Simulation summary

| Crystal | Symmetry | Functional | Remark | Excess enthalpy over a mechanical mixture of F-43m Ca$_8$N$_4$Se and F-43m Sr$_8$N$_4$Se [meV/atom] |
|---|---|---|---|---|
| Sr$_5$Ca$_3$N$_4$Se | No. 8 | PBEsol+D3(BJ) | doubtful: it includes the strain energy of another functional's geometry | -23.40 |